With r2SCAN + harmonic transition-state theory, we obtain for an O vacancy close to the SiO2/GaN interface for the two polar orientations of GaN (1.8 Å into the amorphous SiO2 from interface 2, the N face, (000-1), of GaN against SiO2, total charge +1, reaction: H in the O vacancy → the vacancy + H on a nearby anion) (remark: one path at one site in one model; only H's modes are counted; no tunnelling; not checked against measurements) a kinetic isotope effect on the forward rate, hydrogen over deuterium (at 125 °C) of 2.3, a kinetic isotope effect on the forward rate, hydrogen over deuterium (at 400 °C) of 1.8, a kinetic isotope effect on the reverse rate, hydrogen over deuterium (at 125 °C) of 4.5 and a kinetic isotope effect on the reverse rate, hydrogen over deuterium (at 400 °C) of 2.6.
Calculations on a Si dangling bond (backed by three O) near the interface of SiO2 on Si(001) (3.1 Å into the amorphous SiO2 from interface 1, total charge 0, reaction: Si-H + H2O → Si-OH + H2) with r2SCAN + harmonic transition-state theory (remark: one path at one site in one model; only H's modes are counted; no tunnelling; not checked against measurements) yield a kinetic isotope effect on the forward rate, hydrogen over deuterium (at 125 °C) of 3.8, a kinetic isotope effect on the forward rate, hydrogen over deuterium (at 400 °C) of 2.5, a kinetic isotope effect on the reverse rate, hydrogen over deuterium (at 125 °C) of 1.4 and a kinetic isotope effect on the reverse rate, hydrogen over deuterium (at 400 °C) of 1.7.
Calculations on a Ge dangling bond back-bonded to three Ge atoms near the SiO2/Ge(001) interface (1.1 Å into the Ge from interface 2, total charge 0, reaction: Ge• + HF → Ge-F + H) with r2SCAN + harmonic transition-state theory (remark: one path at one site in one model; a route with other bond changes is lower; only H's modes are counted; no tunnelling; not checked against measurements) yield a kinetic isotope effect on the forward rate, hydrogen over deuterium (at 125 °C) of 7.6, a kinetic isotope effect on the forward rate, hydrogen over deuterium (at 400 °C) of 3.2, a kinetic isotope effect on the reverse rate, hydrogen over deuterium (at 125 °C) of 1.4 and a kinetic isotope effect on the reverse rate, hydrogen over deuterium (at 400 °C) of 1.4.
Calculations on Si• with Ge, O and Si back bonds near the interface of HfO2/SiO2 on Si0.5Ge0.5(001) coherently strained to Si (0.7 Å into the Si0.5Ge0.5 from interface 1, the upper (001) face of Si0.5Ge0.5 against SiO2, total charge 0, reaction: among the atoms of Si• + H2S, a step that breaks Ge-Si, Hf-S and S-H and forms Si-H and Si-S) with r2SCAN + harmonic transition-state theory (remark: one path at one site in one model; a more direct path may be much lower; only H's modes are counted, with one too many at the saddle; no tunnelling; not checked against measurements) yield a kinetic isotope effect on the forward rate, hydrogen over deuterium (at 125 °C) of 2.1, a kinetic isotope effect on the forward rate, hydrogen over deuterium (at 400 °C) of 1.4, a kinetic isotope effect on the reverse rate, hydrogen over deuterium (at 125 °C) of 1.8 and a kinetic isotope effect on the reverse rate, hydrogen over deuterium (at 400 °C) of 1.3.